Computed values

Within HSE06//r2SCAN+rVV10, the removal of one surface atom as SiBr4(g) on Si(100) slab with HBr uptake of 6.8 molecules per square nanometre, built from the bare p(2×2) surface with buckled dimers (1.18 nm² surface cell) (remark: not checked against measurements; a rebuilt layer, which a real surface needn't reach; an upper bound) is found to have an energy required for removal at the least strongly held site found, any ligands being taken from the surface of 2.03 eV.
The removal of one surface atom as Pt(g) on pristine Pt(110) surface (0.87 nm² surface cell) was studied in r2SCAN+rVV10 (remark: not checked against measurements; an upper bound; its electronic state is in doubt; r2SCAN+rVV10's magnetism here may be an artefact), where its energy required for removal at the least strongly held site found, any ligands being taken from the surface equals 6.12 eV.
The removal of one surface atom as H2O(g) on reconstructed clean β-Ga$_{2}$O$_{3}$(010) surface after adsorption of 2.9 HCl molecules per nm² (1.37 nm² surface cell) was studied in r2SCAN+rVV10 (remark: not checked against measurements; an upper bound), where its energy required for removal at the least strongly held site found, any ligands being taken from the surface equals 2.16 eV.
The removal of one surface atom as AlCl(g) on Cl adsorbed on clean Al(110), coverage 8.9 nm⁻² (0.90 nm² surface cell) was studied in RPBE//r2SCAN+rVV10 (remark: not checked against measurements; a rebuilt layer, which a real surface needn't reach; an upper bound), where its energy required for removal at the least strongly held site found, any ligands being taken from the surface equals 1.32 eV.
The removal of one surface atom as ZnBr2(g) on hydroxylated wurtzite ZnO(0001) (5.6 bridging OH/nm²) with 5.5 OH/nm² exchanged for Br (1.08 nm² surface cell) was studied in RPBE//r2SCAN+rVV10 (remark: not checked against measurements; an upper bound; the polar slab has an unscreened field), where its energy required for removal at the least strongly held site found, any ligands being taken from the surface equals 1.90 eV.
The removal of one surface atom as Ru(g) on S adsorbed on clean Ru(0001), coverage 1.3 nm⁻² (0.76 nm² surface cell) was studied in rev-vdW-DF2//r2SCAN+rVV10 (remark: not checked against measurements; an upper bound), where its energy required for removal at the least strongly held site found, any ligands being taken from the surface equals 9.04 eV.
Within rev-vdW-DF2//r2SCAN+rVV10, the removal of one surface atom as Cu(g) on Cl adsorbed on clean Cu(111), coverage 9.1 nm⁻² (0.66 nm² surface cell) (remark: not checked against measurements; an upper bound) is found to have an energy required for removal at the least strongly held site found, any ligands being taken from the surface of 3.75 eV.
Within rev-vdW-DF2//r2SCAN+rVV10, the removal of one surface atom as Ir(g) on N adsorbed on clean Ir(111), coverage 15.7 nm⁻² (0.76 nm² surface cell) (remark: not checked against measurements; a rebuilt layer, which a real surface needn't reach; an upper bound) is found to have an energy required for removal at the least strongly held site found, any ligands being taken from the surface of 8.90 eV.
Within rev-vdW-DF2//r2SCAN+rVV10, the removal of one surface atom as HfBr4(g) on hydroxylated m-HfO$_{2}$(001) (7.6 bridging OH nm⁻²) after exchange of 7.6 OH nm⁻² for Br (1.05 nm² surface cell) (remark: not checked against measurements; an upper bound) is found to have an energy required for removal at the least strongly held site found, any ligands being taken from the surface of 1.90 eV.
The removal of one surface atom as SiF4(g) on β-Si$_{3}$N$_{4}$(0001) precovered with 6.0 F nm⁻² and 6.0 NH nm⁻², with a further 1.3 HF nm⁻² adsorbed (1.50 nm² surface cell) was studied in r2SCAN+rVV10 (remark: not checked against measurements; a rebuilt layer, which a real surface needn't reach; an upper bound), where its energy required for removal at the least strongly held site found, any ligands being taken from the surface equals 4.55 eV.
The removal of one surface atom as H2O(g) on restructured a-InGaZnO$_{4}$ with OH groups after adsorption of 1.7 HF molecules per nm² (1.16 nm² surface cell) was studied in RPBE//r2SCAN+rVV10 (remark: not checked against measurements; a rebuilt layer, which a real surface needn't reach; an upper bound; one patch of a glass that a learned potential made), where its energy required for removal at the least strongly held site found, any ligands being taken from the surface equals 1.62 eV.
The removal of one surface atom as AlBr3(g) on initially bare AlN(10$\bar{1}$0) after substitution of 4.3 N per nm², each by 3 Br (0.93 nm² surface cell) was studied in r2SCAN+rVV10 (remark: not checked against measurements; a rebuilt layer, which a real surface needn't reach; an upper bound), where its energy required for removal at the least strongly held site found, any ligands being taken from the surface equals 0.61 eV.